DFT results

When neutral interstitial O in TiSn2PtSe8 [P3m1, no. 156] (36-atom cell, from the pure elements) is calculated with DFT-HSE06 (remark: doubtful: it includes the strain energy of another functional's geometry), the formation energy E_f is -0.09 eV.

We ran PET-MAD-S 1.6 (machine-learned potential) on a neutral C vacancy defect (site 2 of 2) in Ge3C2 [Imm2, no. 44] (30-atom cell, Ge-rich) and found that its formation energy E_f is 3.05 eV.

We ran SevenNet-l3i5 (machine-learned potential) on a neutral Sb-on-P antisite defect (site 4 of 4) in In4AlP4Sb [Imm2, no. 44] (30-atom cell, from the pure elements) and found that its formation energy E_f is 0.56 eV.

We ran DFT-r2SCAN on a neutral In vacancy defect (site 4 of 5) in In5AlN2As4 [P3m1, no. 156] (36-atom cell, from the pure elements) and found that its formation energy E_f is 2.21 eV.

We ran r²SCAN+SOC on a neutral Al-on-Ga antisite defect in GaAl3N2As2 [Pm, no. 6] (32-atom cell, from the pure elements) (remark: doubtful: it includes the strain energy of another functional's geometry) and found that its formation energy E_f is -1.06 eV.

When a neutral Bi vacancy defect in BWO [P42/mnm, no. 136] (36-atom cell, from the pure elements) is calculated with DFT-PBEsol, the formation energy E_f is 4.63 eV.

When a neutral Na vacancy defect in Na2PbGeSe4 [Cm, no. 8] (32-atom cell, from the pure elements) is calculated with PET-OMAD-S (machine-learned potential), the formation energy E_f is 2.10 eV.

When a neutral Te vacancy defect in WMoS3Te [R3m, no. 160] (54-atom cell, from the pure elements) is calculated with DFT (LDA) (remark: doubtful: it includes the strain energy of another functional's geometry), the formation energy E_f is 1.32 eV.

When a neutral Hg-on-Te antisite (next to 3 Cd and 1 Hg) in Cd4HgS3Te2 [Cm] (30-atom cell, from the pure elements) is calculated with DFT-r2SCAN, the formation energy E_f is 1.95 eV.

When a neutral Ag-on-Al antisite defect (site 1 of 3) in YAg7Al5 [C2, no. 5] (26-atom cell, from the pure elements) is calculated with AM05 (remark: doubtful: it includes the strain energy of another functional's geometry), the formation energy E_f is -0.06 eV.

When a neutral Si vacancy defect in Sc2CoSi2 [P4/mbm, no. 127] (30-atom cell, from the pure elements) is calculated with DFT-HSE06 (remark: doubtful: it includes the strain energy of another functional's geometry), the formation energy E_f is 3.65 eV.

We ran DFT-r2SCAN on a neutral Cd self-interstitial in Cd3Hg3S5Te [P3m1, no. 156] (36-atom cell, from the pure elements) and found that its formation energy E_f is 0.55 eV.

We ran DFT-HSE06 on a neutral N vacancy defect (site 3 of 5) in Zr5V2C2N5 [P1, no. 1] (28-atom cell, from the pure elements) (remark: doubtful: it includes the strain energy of another functional's geometry) and found that its formation energy E_f is 3.24 eV.

When a neutral Sn self-interstitial in Sn2Si4C5Ge [P2, no. 3] (48-atom cell, from the pure elements) is calculated with DFT (LDA) (remark: doubtful: it includes the strain energy of another functional's geometry), the formation energy E_f is 5.15 eV.

We ran SevenNet-l3i5 (machine-learned potential) on a neutral Cr vacancy defect in CrZr2TaC4 [Cmmm, no. 65] (32-atom cell, from the pure elements) and found that its formation energy E_f is 3.09 eV.

When a neutral Pd-on-Ag antisite defect in Pd6NiAg [P4/mmm, no. 123] (32-atom cell, from the pure elements) is calculated with TM (remark: doubtful: it includes the strain energy of another functional's geometry), the formation energy E_f is 0.04 eV.

We ran DFT-HSE06 on a neutral Tl vacancy defect in FrTl2F7 [Cmmm, no. 65] (30-atom cell, from the pure elements) (remark: doubtful: it includes the strain energy of another functional's geometry) and found that its formation energy E_f is 10.38 eV.

We ran PET-MAD-S 1.6 (machine-learned potential) on a neutral Ag vacancy defect (site 5 of 7) in Ag7Al3 [P1, no. 1] (30-atom cell, Al-rich) and found that its formation energy E_f is 0.66 eV.

We ran rSCAN on a neutral Tl vacancy defect (site 1 of 2) in RbTlBr3 [R-3, no. 148] (40-atom cell, from the pure elements) (remark: doubtful: it includes the strain energy of another functional's geometry) and found that its formation energy E_f is 2.16 eV.

When a neutral Mo vacancy defect (next to 4 Al, 2 Cu and 8 Mo) in Mo5CuAl2 [P-4m2, no. 115] (32-atom cell, from the pure elements) is calculated with DFT-r2SCAN, the formation energy E_f is 2.21 eV.

We ran DFT-HSE06 on a neutral S vacancy (next to 2 Cd and 2 Mg) in MgCd5S2Te4 [Cm] (24-atom cell, from the pure elements) and found that its formation energy E_f is 3.35 eV.

When a neutral Hf vacancy defect in Ca3Hf2ZrAs6 [C2/m, no. 12] (36-atom cell, from the pure elements) is calculated with MS-PBEl (remark: doubtful: it includes the strain energy of another functional's geometry), the formation energy E_f is 5.51 eV.

When a neutral W vacancy defect in Nb6WAl [Pm-3, no. 200] (32-atom cell, from the pure elements) is calculated with MACE-MPA-0 (machine-learned potential), the formation energy E_f is 2.83 eV.

When a neutral Ag vacancy defect in Au3Ag [Cmmm, no. 65] (32-atom cell, Au-rich) is calculated with r²SCAN+SOC (remark: doubtful: it includes the strain energy of another functional's geometry), the formation energy E_f is 0.51 eV.

We ran optB86b-vdW on a neutral Ti vacancy (site 3 of 4) in Ti7CN6 [C2/m] (42-atom cell, from the pure elements) (remark: doubtful: it includes the strain energy of another functional's geometry) and found that its formation energy E_f is 3.48 eV.

When a neutral Br self-interstitial in TlCdAsBr6 [P312, no. 149] (27-atom cell, from the pure elements) is calculated with DFT-PBEsol, the formation energy E_f is 0.86 eV.

We ran DFT-r2SCAN on a neutral Pd-on-Y antisite defect in Y3PtPd2Sn3 [P31m, no. 157] (27-atom cell, from the pure elements) and found that its formation energy E_f is 2.84 eV.

We ran DFT-HSE06 on a neutral O vacancy defect (site 2 of 2) in Ca2ZnO3 [Immm, no. 71] (30-atom cell, from the pure elements) and found that its formation energy E_f is 5.43 eV.

When a neutral Ge vacancy defect in Ca3AuIn3Ge2 [P31m, no. 157] (27-atom cell, from the pure elements) is calculated with DFT-HSE06 (remark: doubtful: it includes the strain energy of another functional's geometry), the formation energy E_f is 1.22 eV.

When a neutral Sb vacancy defect (site 1 of 2) in B7P4AsSb2 [Cm, no. 8] (28-atom cell, from the pure elements) is calculated with DFT-HSE06 (remark: doubtful: it includes the strain energy of another functional's geometry), the formation energy E_f is 4.39 eV.

We ran DFT-HSE06 on a neutral C interstitial in LaRh6Se8 [R-3] (30-atom cell, from the pure elements) (remark: doubtful: it includes the strain energy of another functional's geometry) and found that its formation energy E_f is 2.72 eV.

We ran DFT-PBEsol on a neutral Nb vacancy in NbFeB4 [P6/mmm] (24-atom cell, from the pure elements) and found that its formation energy E_f is 3.81 eV.